compound	space group	system	theory	remark	result
MgHg2ZnSe4	C2	-	MACE-MPA-0 (machine-learned potential)	-	energy relative to the I-42m order -5.702 meV/atom
W2Cu	P6_3/mmc	on the lattice of V2Cu	optPBE-vdW	-	density of states within about 0.2 eV of the Fermi level 0.512 states/eV per atom
Ti3MnPd4	P4/mmm	-2.4% biaxial strain in the (001) plane	r²SCAN	-	volume 14.6 Å³/atom
Cs2LiYI6	Fm-3m	+1% uniaxial strain along [110]	GGA-PBEsol	-	energy relative to the unstrained cell 0.253 meV/atom; uniaxial stress, positive in tension 0.210 GPa
ScPt5Sb	P4/mmm	+1.2% uniaxial strain along [100]	LAK	-	density of states within about 0.2 eV of the Fermi level 0.154 states/eV per atom
PtSi2	Pnnm	on the lattice of PtGe2	HSE	-	density of states within about 0.2 eV of the Fermi level 0.275 states/eV per atom; shear modulus (Hill average) 66.38 GPa; Young's modulus (Hill average) 161.1 GPa; Poisson's ratio (Hill average) 0.213; longitudinal speed of sound in a polycrystal 4.790 km/s; transverse speed of sound in a polycrystal 2.892 km/s
C7H4Br2Se	P2_1/m	-	LDA	doubtful: it includes the strain energy of another functional's geometry	formation energy 0.15 eV/atom
LuTi3N4	P63/mmc	-	r²SCAN	-	elastic constant C33 510.2 GPa; elastic constant C44 182.6 GPa; Poisson's ratio (Hill average) 0.221; longitudinal speed of sound in a polycrystal 8.150 km/s; transverse speed of sound in a polycrystal 4.878 km/s; elastic Debye temperature 739.5 K